DFT results

compound, space group, system, theory, result, measured
cubic tungsten trioxide, -, -, r²SCAN+U, E_f -2.16 eV per atom, formation enthalpy -843 kJ/mol (ReO3 type)
ScNb4B6P2, P-6m2, -, r²SCAN, bulk modulus B 236 GPa, -
cristobalite-type BAsO4, I-4, -, HSE, calculated bandgap energy 6.86 eV, -
Ir2Pd4Ge, P4/mmm, -, r²SCAN, ρ_calc 13.62 g/cc; energy relative to competing phases 237 meV per atom; atomization energy per atom 4.95 eV per atom; DOS(EF) 0.53 per eV per atom, -
TaReN2, P-6m2, -, GGA-PBEsol, ρ_calc 15.99 g/cc; energy relative to competing phases 487 meV per atom; DOS(EF) 0.56 per eV per atom, -
ZnPt2O3, I-4m2, -, "r²SCAN, Reuss's bound at 300 K", r2SCAN Reuss-averaged bulk modulus at 300 K 183.9 GPa, -
NiMn(BO3)2, R-3, (10-14) face, r²SCAN+U, E_surf 1.10 J/m^2, -
Co3RhO6, R3, -, r²SCAN, mean atomic volume 9.0 Å3/atom, -
CaYTa2O3N3, R3, -, HSE, calculated Eg^dir 3.26 eV; calculated band-gap energy (incl. SOC) 3.01 eV; ρ_calc 7.72 g/cc; energy relative to competing phases 54 meV per atom, -
K3Cu3SeS2, Cmcm, -, r²SCAN+rVV10, ρ_calc 3.80 g/cc; energy relative to competing phases 20 meV per atom; atomization energy per atom 3.50 eV per atom, -
Ti4V3SbO18, P1, -, r²SCAN, mean atomic volume 10.6 Å3/atom, -
Sc3Te2Se, I4/mmm, -, r²SCAN+rVV10, magnetization M 0.00 Bohr magnetons per atom, -